Calculations on Y$_{5}$Ag$_{2}$In$_{4}$ (Pbam) with r2SCAN yield a formation enthalpy of -0.5 eV atom⁻¹.